a free-standing (101) film of 6 cation layers cut from polar orthorhombic (Pca21) Hf0.5Zr0.5O2, polar axis c, Hf and Zr in alternate planes, with 1 × (OH⁻ added on the positive face and H⁺ added on the negative face) per 37 Å² cell / r2SCAN+rVV10 (remark: not checked against measurements) / average bond length of 2-fold coordinated O at the positive polar surface: 2.03 angstrom / average Bader charge of O_2c on the P+ surface: -1.28 e / average bond length of 3-fold coordinated O at the positive polar surface: 2.17 angstrom / average Bader charge of O_3c on the P+ surface: -1.33 e / mean metal–OH distance for OH bonded to 2 metal atoms at the positive polar face: 2.21 angstrom / mean q$_{Bader}$ of OH bound to 2 cations (P+ surface): -0.70 e
slab model of the tetragonal HfO$_2$ (001) surface (P42/nmc, free-standing, 6 cation layers), top and bottom surfaces each with 2 H$_2$O added per 25 Å², Miller indices of the 3.6 × 3.6 × 5.2 Å cell / r2SCAN+rVV10 (remark: not checked against measurements; the film left that phase as it relaxed, and what it became depends on the search; sensitive to the arrangement of H) / ⟨M–O⟩ bond length of 2-coordinated O at the lower-vacuum-level termination: 2.00 angstrom / average Bader charge Q$_B$ of oxygen with 2 neighbouring cations at the face where the vacuum level is lower: -1.28 e / ⟨M–O⟩ bond length of 3-coordinated O at the lower-vacuum-level termination: 2.07 angstrom / average Bader charge Q$_B$ of oxygen with 3 neighbouring cations at the face where the vacuum level is lower: -1.29 e / mean length of the bonds from μ_2-OH to cations on the lower-vacuum-level face: 2.19 angstrom / avg. Bader charge of 2-fold cation-coordinated OH on the slab face with lower E$_{vac}$: -0.69 e
free-standing (101) slab of polar orthorhombic (Pca21) ZrO$_2$ with 8 cation layers, c as the polar axis, unpassivated / r2SCAN+rVV10 (remark: not checked against measurements; it may have no barrier to the lower form; only metastable) / mean bond length of oxygen with 2 cation neighbours on the negatively polarised face: 2.00 angstrom / average Bader charge of O bonded to 2 cations at the negative polar face: -1.24 e / mean bond length of oxygen with 3 cation neighbours on the negatively polarised face: 2.15 angstrom / average Bader charge of O bonded to 3 cations at the negative polar face: -1.31 e